First-principles data

- tetragonal Na2LaReN4 in I-4, No. 82: GGA-PBEsol volume 17.4 Å³ per atom
- cubic CaFe4Sb12 in Im-3, No. 204, FM state: SCAN density of states within about 0.4 eV of the Fermi level 0.391 states/eV per atom, spin polarisation near the Fermi level -81.54 %, largest spin moment on one atom 0.732 μB
- 4H-zinc monosulfide in P63mc, No. 186, +1% biaxial strain in (11-20), no Poisson relaxation: evGW@r2SCAN calculated band gap 3.86 eV; vs lab value: unstrained ZnS (4H, P63mc): band gap = 3.85 eV
- monoclinic Ba2PbZr3O9 in C2, No. 5, ε_biax = +2.4% in the (100) plane: DFT-LDA hole mass (harmonic mean over directions) 1.436 m_e
- tetragonal ordered LaNiSn0.5Si0.5As in P4mm, No. 99, ε_biax = -0.5% in the (001) plane: r²SCAN lattice constant a 4.187 Å, lattice constant c 9.838 Å, density 6.661 g/cm³, mean distance to the nearest neighbour 2.571 Å, shortest distance from Sn to its first shell of neighbours 2.507 Å, longest distance from Sn to its first shell of neighbours 2.642 Å
- MoCu3Co2 in P-6m2, on the lattice of MoRu3Co2: r²SCAN magnetic moment 0.63 μB per atom
- tetragonal Rb2TeO4 (rubidium tellurate) in I4/mmm, No. 139: r²SCAN bulk modulus 66 GPa
- monoclinic RuCuAl4 in C2/m, No. 12: LDA+SOC density of states within about 0.2 eV of the Fermi level 0.223 states/eV per atom